With GGA-PBE, we obtain for NaLi3I4 (space group Pm-3m) (remark: doubtful: it includes the strain energy of another functional's geometry) a mixing enthalpy with respect to Fm-3m NaI and Fm-3m LiI of 20.30 meV/atom.